SiO2(101) surface (α-cristobalite) bearing 4.9 OH/nm² as single silanols, reaction O-AlCl2* + H2O → O-AlCl(OH)* + HCl (co-reactant's ligand exchange; following O-H* + AlCl3 → O-AlCl2* + HCl; the grafted Al is bonded to one O and one OH of the surface), slab model with a 1.63 nm² lateral cell / HSE06-D3(BJ)//r2SCAN+rVV10 (remark: r2SCAN+rVV10 missed its lab check on barriers; a higher saddle may lie on the way) / activation barrier from the adsorbed state: 1.16 eV / transition-state energy relative to the separated reactants: 0.21 eV / barrier for the back reaction of the adsorbed products: 0.42 eV / overall energy barrier including desorption (largest rise from any state to a later one): 1.25 eV
(2×1) phase of H-covered Si(001), reaction H* + H* → H2(g) (recombinative desorption; both atoms leave one Si atom) with both atoms from the first of two neighbouring top atoms that aren't dimerised (SiH-H and GeH-H), slab model with a 2.36 nm² lateral cell / ωB97M-V//r2SCAN+rVV10 (remark: r2SCAN+rVV10 missed its lab check on barriers) / activation energy Ea: 2.05 eV / barrier for the back reaction of the adsorbed products: 0.03 eV
H-covered Ge(111) with one adatom bound to each topmost Ge, etch step (*Ge)GeH3 + H(g) → *Ge• + GeH4(g) (H• breaking the last Ge-Ge back bond; once the site has reacted with 2 H2), simulation box with 1.25 nm² in-plane area / r2SCAN+rVV10 (remark: this method missed its lab check on barriers; no saddle was found; semilocal DFT tends to lower or remove radicals' barriers) / forward barrier from the starting geometry of the path: 0.00 eV / overall energy barrier (largest increase from any state to a subsequent one, including desorption): 0.25 eV
Si(001)-(2×1):H at an in-plane strain of −1.5%, reaction Ge (second layer) + Si (top layer) → Ge (top layer) + Si (second layer) (direct exchange between the top two layers; the two bonded atoms swap places directly, with no adatom or vacancy to help), slab model with a 2.29 nm² lateral cell / RPBE//r2SCAN+rVV10 (remark: not checked against measurements; a spin crossing wasn't calculated; a structure isn't fully relaxed; its electronic state is in doubt) / activation energy Ea: 3.18 eV / energy barrier of the reverse step: 3.11 eV
hydroxylated α-Al2O3(0001), with 15.3 bridging OH per nm², reaction O-H* + Si(OEt)4 → O-Si(OEt)3* + EtOH (first ligand exchange), 1.37 nm² cell / rev-vdW-DF2//r2SCAN+rVV10 (remark: r2SCAN+rVV10 missed its lab check on barriers; a lower path may exist; the saddle covers only part of the step) / activation barrier from the adsorbed state: 0.86 eV / transition-state energy relative to the separated reactants: -0.09 eV / barrier for the back reaction of the adsorbed products: 1.30 eV / overall energy barrier including desorption (largest rise from any state to a later one): 0.86 eV
amorphous Si3N4 with surface densities of 4.3 NH2 and 4.3 NH per nm², reaction Mo(NtBu)2(NMe2)2 → MoC12H30N4* (in which the surface's N-Si bond parts; Mo(NtBu)2(NMe2)2 = bis(tert-butylimido)bis(dimethylamido)molybdenum), 2.33 nm² of surface per supercell / rev-vdW-DF2//r2SCAN+rVV10 (remark: r2SCAN+rVV10 missed its lab check on barriers; its edge-sharing tetrahedra may be unusually reactive; one patch of a glass that a learned potential made; the slab has a lower form) / Ea from the adsorbed state: 1.35 eV / transition-state energy relative to the separated reactants: 0.42 eV
monoclinic HfO2(-111) with hydroxyl coverages of 2.3 OH/nm² (terminal) and 2.3 OH/nm² (bridging), reaction O-H* + O-HfCl3* → (O)2HfCl2* + HCl (later ligand exchange; following O-H* + HfCl4 → O-HfCl3* + HCl; the grafted Hf is bonded to two O and one OH of the surface), slab model with a 1.31 nm² lateral cell / RPBE//r2SCAN+rVV10 (remark: r2SCAN+rVV10 missed its lab check on barriers) / activation energy Ea: 1.27 eV / barrier for the back reaction of the adsorbed products: 0.01 eV / overall energy barrier including desorption (largest rise from any state to a later one): 1.27 eV
clean molybdenum (110) surface, reaction BuCN → C5H8N* + H* (by C-H scission; BuCN = pentanenitrile), 1.12 nm² of surface per supercell / rev-vdW-DF2//r2SCAN+rVV10 (remark: r2SCAN+rVV10 missed its lab check on barriers) / Ea from the adsorbed state: 0.77 eV / transition-state energy relative to the separated reactants: -2.67 eV
Si(001)-(2×1):H at an in-plane strain of −3.0%, reaction C (second layer) + Si (top layer) → C (top layer) + Si (second layer) (direct exchange between the top two layers; the two bonded atoms swap places directly, with no adatom or vacancy to help), slab model with a 2.22 nm² lateral cell / r2SCAN+rVV10 (remark: not checked against measurements) / activation energy Ea: 3.26 eV / energy barrier of the reverse step: 3.45 eV
uncovered TiN(100) surface, reaction H2 → H* + H* (dissociative adsorption), slab model with a 1.16 nm² lateral cell / rev-vdW-DF2//r2SCAN+rVV10 (remark: r2SCAN+rVV10 missed its lab check on barriers) / activation barrier from the adsorbed state: 0.89 eV / transition-state energy relative to the separated reactants: 0.78 eV / energy barrier of the reverse step: 0.06 eV / effective energy barrier (largest climb from any state to any later state on the path): 0.89 eV
bare bixbyite In2O3(111), reaction SiMe3(NMe2) → SiMe3* + NMe2* (dissociative adsorption), slab model with a 1.78 nm² lateral cell / rev-vdW-DF2//r2SCAN+rVV10 (remark: r2SCAN+rVV10 missed its lab check on barriers) / activation barrier from the adsorbed state: 0.70 eV / transition-state energy relative to the separated reactants: -0.42 eV / energy barrier of the reverse step: 1.35 eV / effective energy barrier (largest climb from any state to any later state on the path): 0.70 eV
Ru(0001) with 4.0 Cl per nm² on its terrace, etch step *RuCl2 + *Cl → RuCl3(g) (the Ru is an adatom, and takes Cl from the terrace), 1.01 nm² cell / rev-vdW-DF2//r2SCAN+rVV10 (remark: not checked against measurements; a structure isn't fully relaxed; its electronic state is in doubt; other bonds change too) / energy barrier: 0.82 eV / ETS − E_products(ads): 0.42 eV
α-AlF3(01-12) plus one AlF3 unit, ligand transfer F* + SiCl4 → Cl* + SiFCl3, which hands Cl to the added Al atom (originally bonded to 5 F; already with 1 Cl in place of as many F), periodic surface cell, 1.92 nm² in area / HSE06-D3(BJ)//r2SCAN+rVV10 (remark: r2SCAN+rVV10 missed its lab check on barriers; a lower path may exist; the barrier may be largely the molecule's release from another site) / intrinsic activation energy (relative to the adsorbed reactant): 1.28 eV / transition-state energy relative to the separated reactants: 0.65 eV / ETS − E_products(ads): 1.60 eV / overall barrier including desorption (largest rise from any state to a later one): 1.28 eV
bare (110) surface of rutile TiO2, etch step Cl2(g) → Cl (on 1 O) + Cl (on 1 Ti) (Cl2 breaking its Cl-Cl bond), periodic surface cell, 1.15 nm² in area / RPBE//r2SCAN+rVV10 (remark: not checked against measurements; sensitive to the slab's thickness) / intrinsic activation energy (relative to the adsorbed reactant): 0.85 eV / transition-state energy relative to the separated reactants: 1.10 eV / Eb,rev: 0.88 eV / overall activation barrier (maximum energy increase from any state to a subsequent one): 1.10 eV
PSG with a 1:8 P:Si atomic ratio (modeled as Si32P4O74), reaction P-O + H2O → P-OH + H-O of one molecule with one P-O bond, mean of representative bonds, n = 3 / rev-vdW-DF2 on r2SCAN+rVV10 geometries (remark: barely checked against measurements; the glass is a bond-switching model; probably about 0.2 eV too low, to judge by coupled cluster on molecules; the H passes by way of another atom; at some sites a higher saddle may lie on the way; at some sites it includes the molecule's move from another atom, where it may react more easily) / barrier height from the molecule's lowest-energy configuration adjacent to the bond: 1.57 eV
clean tungsten (110) surface, reaction Zr(NMe2)4 → Zr(NMe2)3* + NMe2* (Zr(NMe2)4 = tetrakis(dimethylamido)zirconium), 1.13 nm² of surface per supercell / RPBE//r2SCAN+rVV10 (remark: r2SCAN+rVV10 missed its lab check on barriers; a higher saddle may lie on the way; crowded by its periodic images) / Ea from the adsorbed state: 0.31 eV / transition-state energy relative to the separated reactants: 0.00 eV
amorphous InGaZnO4 with 6.9 OH per nm², reaction O-H* + O-Si(SiCl3)Cl2* → (O)2Si(SiCl3)Cl* + HCl (later ligand exchange; following O-H* + Si2Cl6 → O-Si(SiCl3)Cl2* + HCl; the grafted Si is bonded to one O of the surface; SiCl3 = trichlorosilyl), 1.16 nm² cell / RPBE//r2SCAN+rVV10 (remark: r2SCAN+rVV10 missed its lab check on barriers; may be largely strain; one patch of a glass that a learned potential made) / activation energy Ea: 0.56 eV / barrier for the back reaction of the adsorbed products: 0.60 eV / overall energy barrier including desorption (largest rise from any state to a later one): 0.56 eV
threefold-coordinated (sp²) amorphous BN, reaction B-N + H2 → B-H + H-N of one molecule with one B-N bond, for the bond with the lowest-lying transition state identified / rev-vdW-DF2 on r2SCAN+rVV10 geometries (remark: barely checked against measurements; the glass is a bond-switching model; probably about 0.2 eV too low, to judge by coupled cluster on molecules; the H passes by way of another atom) / barrier height from the molecule's lowest-energy configuration adjacent to the bond: 0.37 eV